Relaxed structures from a DFT study of N on O's site at the threading mixed (a+c) dislocation in ZnO (P63mc)

They can include metastable forms and reference structures, such as a clean host or a free molecule. Learned potentials proposed many of the starting structures, and made any amorphous part.

The defect in the dipole's cell (NO335Zn336, charge -1), relaxed in r2SCAN:
672
Lattice="19.4025 -19.5811 2.2742 19.1206 19.5811 -3.3933 0 0 10.4225" pbc="T T T"
O 21.899 9.306 -1.954
O 17.093 12.125 -2.021
O 23.555 12.128 -1.981
O 15.584 15.026 -1.987
O 20.342 12.116 -1.928
O 18.882 14.933 -1.835
O 22.129 14.933 -1.817
Zn 28.398 7.447 -1.745
Zn 13.818 10.307 -1.671
Zn 26.749 10.231 -1.596
O 17.641 17.749 -1.641
O 20.863 17.724 -1.616
Zn 15.413 7.367 -1.513
Zn 15.454 13.109 -1.485
Zn 26.914 4.733 -1.356
Zn 25.174 7.479 -1.411
Zn 17.021 10.232 -1.431
Zn 23.524 10.26 -1.378
Zn 25.19 13.051 -1.393
Zn 18.697 7.43 -1.307
Zn 21.961 7.46 -1.273
Zn 20.281 10.239 -1.327
Zn 18.708 13.036 -1.309
Zn 21.96 13.046 -1.28
Zn 17.234 15.854 -1.21
Zn 28.869 2.061 -1.074
Zn 20.521 4.673 -1.099
Zn 23.752 4.682 -1.14
Zn 20.506 15.835 -1.136
Zn 35.713 0.928 -1.024
Zn 32.509 1.28 -1.036
Zn 25.741 1.912 -0.919
Zn 19.256 18.635 -0.914
Zn 19.352 1.91 -0.815
Zn 22.551 1.906 -0.832
Zn 27.704 -0.839 -0.563
O 32.851 4.699 -0.646
Zn 21.329 -0.885 -0.484
Zn 24.529 -0.885 -0.524
O 8.454 1.942 -0.511
O 11.652 1.889 -0.524
Zn 34.563 3.734 -0.459
O 7.223 4.708 -0.286
O 31.699 -4.386 -0.172
Zn 26.586 -3.663 -0.183
Zn 13.007 0.559 -0.206
O 10.553 4.629 -0.122
O 9.032 7.481 -0.084
Zn 29.873 -3.529 -0.011
Zn 3.644 0.918 0.024
Zn 6.846 0.931 0.014
Zn 10.027 0.877 0.007
O 10.698 10.322 0.049
Zn 28.387 -6.423 0.143
O 30.042 4.613 0.099
Zn 17.03 -3.745 0.164
Zn 5.585 3.733 0.244
O 12.308 7.393 0.168
O 28.323 7.47 0.218
Zn 8.835 3.715 0.31
O 13.871 10.315 0.326
Zn 31.622 -6.299 0.442
O 13.956 4.413 0.359
Zn 7.366 6.544 0.436
O 26.689 10.269 0.372
Zn 31.682 3.529 0.549
Zn 12.126 3.576 0.522
O 15.473 7.371 0.486
O 15.507 13.128 0.506
O 33.817 -1.672 0.615
O 26.893 4.693 0.61
Zn 10.598 6.474 0.604
Zn 29.995 6.493 0.628
O 25.144 7.477 0.557
O 17.058 10.243 0.558
O 23.496 10.28 0.595
O 25.136 13.102 0.581
Zn 15.582 -6.591 0.703
O 12.338 -4.747 0.652
O 18.723 7.415 0.68
O 21.96 7.449 0.704
O 20.287 10.249 0.654
O 18.724 13.063 0.675
O 21.94 13.081 0.697
O 10.742 -7.51 0.82
Zn 33.316 -3.579 0.831
O 17.249 4.559 0.783
O 23.758 4.647 0.835
Zn 12.235 9.291 0.789
Zn 28.357 9.323 0.827
O 17.267 15.895 0.78
O 20.497 15.883 0.848
N 32.399 1.593 0.883
O 28.881 1.914 0.901
O 20.536 4.63 0.887
Zn 13.827 6.336 0.939
Zn 13.801 12.213 0.944
Zn 14.007 -9.372 0.961
O 35.714 1.053 0.967
Zn 14.043 -3.96 1.06
O 30.626 -0.696 1.105
O 25.753 1.849 1.062
Zn 26.807 6.58 1.1
Zn 15.402 9.278 1.068
Zn 25.138 9.343 1.142
O 19.242 18.69 1.066
O 7.595 -7.483 1.204
Zn 12.421 -6.613 1.239
O 9.296 -4.699 1.226
O 16.162 1.726 1.195
O 19.367 1.837 1.171
O 22.567 1.851 1.15
Zn 28.555 3.82 1.157
Zn 17.064 12.121 1.196
Zn 15.554 14.976 1.216
Zn 17.079 6.483 1.258
Zn 23.597 6.54 1.33
Zn 18.658 9.309 1.251
Zn 21.916 9.33 1.28
Zn 20.334 12.112 1.301
Zn 23.57 12.128 1.257
Zn 10.827 -9.368 1.425
O 27.709 -0.948 1.411
Zn 35.476 -0.873 1.352
Zn 32.526 -0.426 1.447
Zn 15.583 3.634 1.365
Zn 20.353 6.532 1.38
Zn 18.865 14.902 1.386
Zn 22.117 14.91 1.414
O 6.199 -4.642 1.481
O 11.332 -1.957 1.53
O 21.343 -0.958 1.5
O 24.548 -0.957 1.457
Zn 25.398 3.744 1.477
O 34.548 3.943 1.504
O 14.929 -1.364 1.573
O 18.124 -1.016 1.571
Zn 18.903 3.735 1.561
Zn 22.173 3.744 1.583
Zn 17.627 17.684 1.584
Zn 20.843 17.684 1.612
Zn 9.255 -6.588 1.72
O 8.166 -1.829 1.666
O 12.963 0.585 1.749
Zn 30.584 1.341 1.694
Zn 34.099 2.021 1.735
Zn 10.945 -3.847 1.778
O 23.355 -3.751 1.784
O 26.62 -3.759 1.809
O 4.96 -1.835 1.753
Zn 27.397 0.976 1.769
O 20.135 -3.756 1.873
Zn 17.819 0.91 1.937
Zn 20.988 0.95 1.902
Zn 24.192 0.951 1.856
O 20.137 -14.888 2.032
O 23.358 -14.882 1.957
O 21.904 -6.543 2.043
O 25.148 -6.538 2.007
O 29.955 -3.695 1.996
O 10.045 0.949 1.98
O 3.665 0.961 2.006
O 6.874 0.98 1.994
O 21.901 -12.113 2.119
O 25.15 -12.095 2.085
O 23.571 -9.324 2.106
O 26.834 -9.302 2.141
O 28.42 -6.487 2.13
O 16.965 -3.879 2.125
Zn 7.822 -3.721 2.1
Zn 29.396 -1.762 2.124
Zn 14.848 0.638 2.119
O 16.968 -14.838 2.239
O 20.34 -9.34 2.223
O 18.691 -6.59 2.244
Zn 4.624 -3.723 2.233
Zn 22.967 -1.849 2.211
Zn 26.166 -1.849 2.191
O 5.614 3.778 2.228
Zn 19.832 -18.687 2.327
O 18.686 -12.096 2.299
Zn 19.77 -1.854 2.283
O 8.879 3.779 2.3
O 31.682 -6.328 2.446
Zn 16.588 -1.969 2.388
Zn 13.056 -1.467 2.352
Zn 9.827 -0.978 2.355
Zn 6.582 -0.924 2.433
O 7.392 6.58 2.419
Zn 21.762 -15.878 2.54
O 17.107 -9.337 2.505
Zn 21.771 -4.641 2.534
Zn 24.99 -4.628 2.495
Zn 3.353 -0.936 2.472
O 12.209 3.675 2.526
O 31.426 3.793 2.469
Zn 28.28 -4.555 2.601
Zn 33.073 4.731 2.588
O 10.641 6.507 2.593
O 29.848 6.568 2.597
Zn 18.569 -15.901 2.653
Zn 23.535 -13.056 2.68
O 15.464 -12.101 2.654
Zn 25.203 -10.233 2.736
Zn 23.539 -7.44 2.682
Zn 26.78 -7.404 2.713
O 15.485 -6.548 2.667
Zn 18.633 -4.692 2.721
Zn 11.727 1.741 2.695
Zn 2.054 1.857 2.722
Zn 5.271 1.882 2.703
Zn 8.485 1.873 2.72
Zn 20.319 -13.078 2.779
Zn 21.982 -10.265 2.781
Zn 28.443 -10.22 2.833
Zn 20.351 -7.47 2.807
O 33.402 -3.558 2.835
O 12.278 9.289 2.786
O 28.259 9.322 2.796
O 13.911 -9.318 2.925
Zn 30.035 -7.346 2.901
O 13.842 -3.67 2.908
Zn 7.237 4.677 2.938
O 13.882 6.33 2.943
O 13.857 12.201 2.946
Zn 17.138 -13.057 3.036
Zn 18.777 -10.262 2.977
Zn 31.592 -4.395 3.008
O 12.308 -12.074 3.13
Zn 17.162 -7.477 3.105
O 28.353 3.71 3.121
Zn 10.534 4.585 3.089
O 26.702 6.521 3.07
Zn 9.009 7.478 3.135
O 15.443 9.255 3.064
O 25.082 9.316 3.112
O 12.33 -6.516 3.206
Zn 15.504 -4.662 3.213
O 17.111 6.441 3.248
O 18.675 9.287 3.236
O 17.098 12.117 3.189
O 23.554 12.129 3.23
O 15.599 15.003 3.219
Zn 15.581 -10.274 3.329
O 35.472 -0.84 3.329
Zn 30.03 4.745 3.305
O 23.54 6.486 3.305
O 21.898 9.305 3.257
Zn 10.657 10.337 3.264
O 20.345 12.112 3.282
O 10.738 -9.299 3.389
O 32.434 -0.544 3.429
O 15.646 3.554 3.372
O 20.342 6.487 3.361
Zn 12.243 7.385 3.376
O 18.889 14.925 3.374
O 22.131 14.932 3.393
Zn 13.961 -13.091 3.476
O 25.29 3.655 3.451
Zn 13.841 4.41 3.539
Zn 28.368 7.486 3.47
Zn 13.817 10.301 3.541
Zn 14.003 -7.483 3.573
O 18.905 3.667 3.552
O 22.124 3.67 3.565
Zn 26.737 10.245 3.614
O 17.652 17.73 3.57
O 20.868 17.72 3.595
O 9.168 -6.511 3.687
O 10.805 -3.708 3.742
O 30.522 1.273 3.666
O 34.206 2.124 3.734
Zn 15.413 7.365 3.698
Zn 15.459 13.093 3.728
Zn 12.41 -10.255 3.794
Zn 33.802 -1.812 3.791
O 24.125 0.864 3.837
O 27.325 0.891 3.75
Zn 25.165 7.483 3.798
Zn 17.022 10.226 3.781
Zn 23.52 10.261 3.833
Zn 25.186 13.056 3.818
Zn 12.509 -4.686 3.901
O 17.778 0.839 3.914
O 20.942 0.872 3.882
Zn 26.896 4.737 3.862
Zn 18.696 7.428 3.904
Zn 21.958 7.46 3.938
Zn 20.281 10.237 3.885
Zn 18.71 13.03 3.902
Zn 21.959 13.045 3.931
Zn 17.212 4.613 3.991
Zn 17.24 15.839 4.002
Zn 10.841 -7.472 4.065
O 7.737 -3.641 4.072
O 29.299 -1.906 4.106
O 14.769 0.586 4.08
Zn 32.463 1.375 4.115
Zn 28.857 2.101 4.144
Zn 20.519 4.672 4.112
Zn 23.746 4.683 4.071
Zn 20.508 15.833 4.075
O 4.579 -3.665 4.211
O 22.917 -1.919 4.189
O 26.121 -1.924 4.168
Zn 35.705 0.934 4.166
O 19.84 -18.625 4.31
O 19.718 -1.925 4.261
O 12.966 -1.323 4.316
O 9.739 -0.885 4.342
Zn 25.74 1.915 4.298
Zn 19.259 18.629 4.295
Zn 7.644 -7.481 4.444
O 16.59 -2.092 4.365
O 6.518 -0.851 4.414
Zn 30.684 -0.579 4.37
Zn 16.149 1.861 4.404
Zn 19.353 1.911 4.396
Zn 22.552 1.907 4.381
O 21.782 -15.831 4.52
Zn 9.331 -4.73 4.473
O 21.714 -4.683 4.509
O 24.961 -4.667 4.478
O 3.315 -0.876 4.452
O 18.585 -15.82 4.628
O 28.286 -4.603 4.599
Zn 27.71 -0.842 4.644
O 32.971 4.854 4.567
O 23.547 -13.02 4.659
O 25.211 -10.215 4.717
O 23.52 -7.447 4.659
O 26.795 -7.413 4.7
Zn 6.198 -4.667 4.719
O 18.542 -4.743 4.688
Zn 21.333 -0.883 4.727
Zn 24.533 -0.886 4.687
O 2.026 1.91 4.702
O 5.238 1.937 4.683
O 8.454 1.94 4.7
O 11.651 1.888 4.688
Zn 34.6 3.773 4.738
O 20.319 -13.03 4.753
O 21.968 -10.243 4.755
O 28.475 -10.208 4.823
O 20.3 -7.474 4.776
Zn 11.254 -2.08 4.769
Zn 14.896 -1.291 4.804
Zn 18.112 -0.904 4.793
O 18.745 -10.232 4.945
O 30.089 -7.354 4.904
Zn 8.13 -1.882 4.896
O 7.225 4.708 4.925
O 17.126 -12.972 5
O 31.7 -4.401 5.039
Zn 23.342 -3.678 5.012
Zn 26.585 -3.663 5.031
Zn 4.934 -1.874 4.982
Zn 13.006 0.558 5.005
Zn 18.239 -17.716 5.06
O 17.086 -7.491 5.072
Zn 20.145 -3.67 5.105
O 10.554 4.629 5.09
O 9.034 7.482 5.128
Zn 23.396 -14.914 5.19
Zn 25.141 -6.479 5.238
O 15.353 -4.766 5.167
Zn 29.872 -3.545 5.201
Zn 3.643 0.916 5.234
Zn 6.846 0.928 5.225
Zn 10.027 0.874 5.218
Zn 20.205 -14.925 5.271
Zn 25.161 -12.095 5.316
O 15.529 -10.235 5.294
Zn 23.588 -9.293 5.341
Zn 21.924 -6.484 5.278
O 29.863 4.8 5.266
O 10.698 10.326 5.261
O 13.915 -12.966 5.441
Zn 21.948 -12.114 5.357
Zn 26.822 -9.273 5.369
Zn 28.386 -6.428 5.356
Zn 17.034 -3.74 5.373
O 12.308 7.394 5.38
O 28.278 7.535 5.436
Zn 17.09 -14.873 5.485
Zn 18.78 -12.099 5.543
Zn 20.394 -9.309 5.464
O 13.903 -7.51 5.538
Zn 18.745 -6.527 5.485
Zn 5.588 3.731 5.455
Zn 8.836 3.714 5.521
O 13.871 10.317 5.538
Zn 31.606 4.061 5.6
O 13.955 4.413 5.57
Zn 7.369 6.543 5.647
O 26.669 10.294 5.584
Zn 17.201 -9.33 5.744
Zn 31.621 -6.311 5.655
Zn 12.126 3.575 5.733
O 15.472 7.372 5.698
O 15.507 13.127 5.719
O 12.325 -10.252 5.759
O 33.836 -1.722 5.798
O 26.861 4.711 5.826
Zn 10.598 6.474 5.816
O 25.126 7.489 5.766
O 17.057 10.243 5.77
O 23.488 10.286 5.807
O 25.128 13.113 5.792
Zn 15.601 -12.104 5.877
Zn 15.586 -6.582 5.911
O 12.341 -4.737 5.864
Zn 29.959 6.641 5.881
O 18.72 7.415 5.891
O 21.953 7.451 5.915
O 20.283 10.25 5.865
O 18.723 13.063 5.886
O 21.936 13.084 5.909
O 10.742 -7.495 6.03
Zn 33.33 -3.622 6.031
O 17.248 4.559 5.994
O 23.746 4.651 6.046
Zn 12.235 9.292 6.001
O 17.267 15.892 5.993
O 32.542 1.354 6.105
O 28.929 1.986 6.11
O 20.532 4.63 6.098
Zn 28.342 9.381 6.052
O 20.495 15.884 6.059
Zn 14.014 -9.358 6.169
O 35.747 1.006 6.156
Zn 13.826 6.336 6.151
Zn 13.799 12.216 6.156
Zn 14.045 -3.947 6.27
O 30.615 -0.609 6.313
O 25.774 1.855 6.278
Zn 26.787 6.597 6.311
Zn 15.4 9.279 6.28
O 19.242 18.69 6.275
Zn 12.42 -12.11 6.375
O 7.591 -7.473 6.411
Zn 12.423 -6.604 6.448
O 9.296 -4.693 6.437
O 16.164 1.727 6.406
O 19.372 1.838 6.383
O 22.576 1.852 6.363
Zn 28.528 3.871 6.407
Zn 25.129 9.352 6.355
Zn 17.063 12.12 6.409
Zn 15.554 14.974 6.432
Zn 17.077 6.483 6.47
Zn 23.589 6.542 6.544
Zn 18.656 9.309 6.463
Zn 21.912 9.331 6.492
Zn 20.333 12.112 6.513
Zn 23.566 12.133 6.469
Zn 10.818 -9.354 6.629
O 27.714 -0.926 6.613
Zn 35.479 -0.908 6.56
Zn 15.582 3.634 6.577
Zn 20.349 6.532 6.592
Zn 18.865 14.901 6.598
Zn 22.116 14.911 6.626
O 6.198 -4.638 6.691
O 11.333 -1.954 6.74
O 21.347 -0.956 6.711
O 24.553 -0.955 6.667
Zn 32.499 -0.615 6.682
Zn 25.381 3.745 6.69
O 34.53 3.886 6.7
O 14.93 -1.363 6.783
O 18.126 -1.014 6.782
Zn 18.901 3.734 6.773
Zn 22.166 3.743 6.795
Zn 17.63 17.682 6.795
Zn 20.843 17.684 6.823
Zn 9.251 -6.581 6.931
O 8.166 -1.827 6.877
Zn 30.682 1.498 6.891
Zn 34.187 1.968 6.931
O 18.227 -17.657 7.039
Zn 10.945 -3.843 6.989
O 23.36 -3.747 6.996
O 26.627 -3.745 7.022
O 4.961 -1.834 6.964
O 12.965 0.587 6.96
Zn 27.451 1.005 6.962
O 20.141 -3.751 7.084
Zn 17.821 0.912 7.148
Zn 20.995 0.951 7.113
Zn 24.209 0.954 7.065
O 20.149 -14.885 7.244
O 23.363 -14.882 7.169
O 25.153 -6.531 7.218
O 29.964 -3.662 7.203
O 3.668 0.961 7.216
O 6.875 0.982 7.205
O 10.045 0.951 7.191
O 21.91 -12.11 7.331
O 25.154 -12.093 7.297
O 23.577 -9.32 7.318
O 21.912 -6.539 7.254
O 28.425 -6.473 7.343
O 16.971 -3.873 7.335
Zn 7.82 -3.717 7.311
Zn 29.407 -1.718 7.324
Zn 14.849 0.639 7.33
O 20.352 -9.332 7.434
O 26.838 -9.296 7.353
Zn 4.624 -3.722 7.444
Zn 22.972 -1.845 7.422
Zn 26.178 -1.832 7.403
O 31.402 3.648 7.429
O 5.613 3.78 7.44
Zn 19.827 -18.685 7.533
O 17.004 -14.812 7.452
O 18.708 -12.081 7.51
O 18.703 -6.579 7.453
Zn 19.774 -1.85 7.494
O 8.879 3.78 7.512
Zn 16.59 -1.965 7.6
Zn 13.056 -1.463 7.564
Zn 9.827 -0.976 7.566
Zn 6.582 -0.922 7.644
O 7.391 6.581 7.631
O 17.132 -9.312 7.713
O 31.682 -6.321 7.659
Zn 21.776 -4.637 7.746
Zn 24.998 -4.62 7.705
Zn 3.354 -0.935 7.683
O 12.209 3.676 7.737
Zn 21.769 -15.881 7.752
O 15.513 -12.041 7.848
Zn 28.292 -4.535 7.811
Zn 33.065 4.614 7.827
O 10.641 6.508 7.804
O 29.881 6.477 7.844
Zn 18.585 -15.9 7.868
Zn 23.541 -13.057 7.892
Zn 25.207 -10.23 7.948
Zn 23.546 -7.436 7.894
Zn 26.786 -7.397 7.924
O 15.495 -6.537 7.877
Zn 18.639 -4.683 7.934
Zn 11.728 1.742 7.906
Zn 2.058 1.855 7.934
Zn 5.273 1.883 7.914
Zn 8.486 1.874 7.931
Zn 20.33 -13.077 7.992
Zn 21.989 -10.263 7.994
Zn 28.445 -10.219 8.045
Zn 20.359 -7.464 8.019
O 33.408 -3.559 8.041
O 12.279 9.291 7.997
O 28.272 9.293 8.018
O 13.928 -9.297 8.138
Zn 30.036 -7.342 8.114
O 13.847 -3.663 8.12
Zn 7.237 4.678 8.15
Zn 17.16 -13.034 8.247
Zn 18.79 -10.25 8.191
Zn 31.595 -4.384 8.219
O 13.882 6.332 8.154
O 13.857 12.208 8.158
O 12.318 -12.037 8.345
Zn 17.175 -7.456 8.319
Zn 10.534 4.586 8.3
O 26.709 6.518 8.279
Zn 9.009 7.479 8.346
O 15.443 9.258 8.276
O 25.086 9.313 8.325
O 12.334 -6.505 8.417
Zn 15.509 -4.651 8.423
O 28.399 3.719 8.366
O 18.673 9.29 8.448
Zn 15.61 -10.225 8.548
O 35.47 -0.846 8.54
O 17.112 6.442 8.46
O 23.545 6.487 8.519
Zn 10.658 10.341 8.475
O 10.733 -9.277 8.597
O 32.426 -0.599 8.638
O 15.646 3.554 8.584
Zn 30.156 4.634 8.567
O 20.343 6.488 8.573
Zn 12.244 7.387 8.587
Zn 14.024 -12.942 8.722
O 25.301 3.659 8.664
Zn 14.011 -7.461 8.784
O 30.524 1.255 8.822
O 18.906 3.667 8.763
O 22.127 3.672 8.777
Zn 13.842 4.412 8.75
O 9.166 -6.502 8.899
O 27.318 0.886 8.946
O 34.223 2.089 8.892
Zn 12.415 -10.208 8.998
O 10.806 -3.703 8.954
Zn 33.82 -1.829 9.038
O 24.123 0.864 9.045
Zn 12.512 -4.675 9.112
O 17.777 0.837 9.125
O 20.94 0.871 9.092
Zn 17.212 4.614 9.203
Zn 10.843 -7.452 9.277
O 7.735 -3.636 9.284
O 29.286 -1.9 9.304
O 14.77 0.584 9.291
O 4.575 -3.66 9.422
O 22.914 -1.92 9.401
O 26.117 -1.922 9.38
O 19.849 -18.632 9.517
O 19.715 -1.929 9.472
O 12.965 -1.321 9.527
O 16.587 -2.097 9.578
O 9.737 -0.882 9.553
O 6.516 -0.848 9.626
Zn 30.668 -0.572 9.581
Zn 16.148 1.861 9.616
O 21.778 -15.831 9.732
Zn 7.637 -7.46 9.66
Zn 9.331 -4.721 9.685
O 21.711 -4.686 9.721
O 24.96 -4.667 9.688
O 3.314 -0.874 9.663
O 18.573 -15.832 9.844
O 28.289 -4.598 9.809
O 23.543 -13.019 9.871
O 25.21 -10.214 9.929
O 23.518 -7.448 9.871
O 26.795 -7.41 9.911
O 18.537 -4.751 9.901
Zn 6.195 -4.658 9.932
O 2.026 1.911 9.913
O 5.238 1.938 9.894
O 20.31 -13.035 9.967
O 21.962 -10.245 9.968
O 28.476 -10.206 10.035
O 20.295 -7.48 9.989
Zn 11.252 -2.075 9.982
Zn 14.894 -1.293 10.017
Zn 18.109 -0.907 10.004
O 30.091 -7.349 10.116
Zn 8.129 -1.878 10.108
O 17.106 -12.997 10.214
O 18.734 -10.244 10.16
Zn 23.341 -3.68 10.222
Zn 4.932 -1.87 10.194
Zn 18.252 -17.734 10.274
O 17.078 -7.508 10.286
Zn 20.141 -3.675 10.317
Zn 23.392 -14.914 10.402
Zn 25.139 -6.479 10.449
O 15.35 -4.776 10.377
Zn 20.195 -14.931 10.482
Zn 25.158 -12.095 10.527
O 15.516 -10.273 10.514
Zn 21.919 -6.488 10.489
Zn 21.94 -12.118 10.569
Zn 23.585 -9.294 10.552
Zn 26.821 -9.271 10.579
Zn 17.065 -14.899 10.696
O 13.903 -13.055 10.68
Zn 20.385 -9.316 10.676
O 13.899 -7.525 10.749
Zn 18.737 -6.536 10.699
Zn 18.763 -12.114 10.754
O 12.322 -10.281 10.963
Zn 17.187 -9.349 10.961
Zn 15.582 -12.142 11.113
Zn 12.431 -12.133 11.595
O 18.229 -17.666 12.252
